## CaMg2P2 (space group P-3m1)
r2SCAN meta-GGA results
magnetic moment: 0.0 μB per atom

## BaPtCl4 (space group P42/mmc)
r2SCAN meta-GGA results
magnetic moment: 0.0 μB per atom

## rhombohedral CdZn$_{2}$InTe$_{4}$ (space group R3m, rhombohedral)
r2SCAN meta-GGA results
magnetic moment: 0.0 μB per atom

## rhombohedral LiLuS$_{2}$ (space group R-3m, rhombohedral)
DFT (PBE) results
magnetic moment: 0.0 μB per atom

## La2Cu9Al8 (space group R-3m)
r2SCAN meta-GGA results
magnetic moment: 0.0 μB per atom

## rhombohedral CsLaCd$_{3}$Te$_{5}$ (space group R3m, rhombohedral)
r2SCAN meta-GGA results
magnetic moment: 0.0 μB per atom

## Li11Co6O18 (space group Fdd2)
r²SCAN+U results
remark: the magnetic order is undecided
magnetic moment: 0.1 μB per atom

## cubic Ba$_{2}$SrF$_{6}$ (space group Fm-3m, cubic)
r²SCAN+U results
magnetic moment: 0.0 μB per atom

## monoclinic BiAsO$_{3}$ (space group P2$_{1}$/m, monoclinic)
r2SCAN meta-GGA results
magnetic moment: 0.0 μB per atom

## tetragonal tripotassium hexafluoronickelate (space group I4/m, tetragonal)
r²SCAN+U results
remark: the magnetic order is undecided
magnetic moment: 0.1 μB per atom

## orthorhombic yttrium metaborate (space group Ibam, orthorhombic)
DFT (PBE) results
magnetic moment: 0.0 μB per atom

## tetragonal Sr$_{2}$RhH$_{5}$ (space group I4mm, tetragonal)
DFT (PBE) results
magnetic moment: 0.0 μB per atom

## Ni5Be3 (space group P4/mmm)
r2SCAN meta-GGA results
magnetic moment: 0.1 μB per atom

## monoclinic lithium tungsten oxide (space group C2, monoclinic)
r2SCAN meta-GGA results
magnetic moment: 0.0 μB per atom

## Sr2CrRuO6 (space group R-3)
r²SCAN+U results
magnetic moment: 0.0 μB per atom

## monoclinic Cr(BF$_{4}$)F (space group C2, monoclinic)
r²SCAN+rVV10 results
magnetic moment: 0.0 μB per atom

## tetragonal PtPb$_{2}$ (space group I4/mmm, tetragonal)
DFT (PBE) results
magnetic moment: 0.0 μB per atom

## tetragonal LiAlGeO$_{4}$ (space group I-4, tetragonal)
r2SCAN meta-GGA results
magnetic moment: 0.0 μB per atom

## tetragonal AgVCl$_{6}$ (space group P4$_{2}$/m, tetragonal)
r²SCAN+rVV10 results
magnetic moment: 0.0 μB per atom

## orthorhombic Na$_{3}$AuS$_{2}$ (space group Ibam, orthorhombic)
r2SCAN meta-GGA results
magnetic moment: 0.0 μB per atom

## monoclinic AgNi$_{3}$Cl$_{8}$ (space group P2/m, monoclinic)
r²SCAN+U results
remark: the magnetic order is undecided
magnetic moment: 0.0 μB per atom

## rhombohedral Li$_{5}$HgTl (space group R3m, rhombohedral)
r2SCAN meta-GGA results
magnetic moment: 0.0 μB per atom

## monoclinic calcium iodate (space group P2$_{1}$, monoclinic)
DFT (PBE) results
magnetic moment: 0.0 μB per atom

## ZrSeS2 (space group Pm)
r²SCAN+rVV10 results
magnetic moment: 0.0 μB per atom

## monoclinic SbAsO$_{4}$ (space group P2$_{1}$/m, monoclinic)
HSE06 hybrid DFT results
magnetic moment: 0.0 μB per atom

## orthorhombic MoAlB$_{4}$ (space group Immm, orthorhombic)
r2SCAN meta-GGA results
magnetic moment: 0.0 μB per atom

## rhombohedral TlYCdTe$_{3}$ (space group R3m, rhombohedral)
r²SCAN+rVV10 results
magnetic moment: 0.0 μB per atom

## hexagonal La$_{3}$ZrAs$_{5}$ (space group P6$_{3}$/mcm, hexagonal)
DFT (PBE) results
magnetic moment: 0.0 μB per atom

## Sr4MnO5 (space group P-1)
r²SCAN+U results
remark: the magnetic order is undecided
magnetic moment: 0.5 μB per atom

## tetragonal RbCd$_{2}$Tl$_{2}$ (space group I4/mmm, tetragonal)
r2SCAN meta-GGA results
magnetic moment: 0.0 μB per atom

## tetragonal LiCuO (space group I4/mmm, tetragonal)
r²SCAN+rVV10 results
magnetic moment: 0.0 μB per atom

## hexagonal LuMnPt (space group P-62m, hexagonal)
r2SCAN meta-GGA results
magnetic moment: 0.0 μB per atom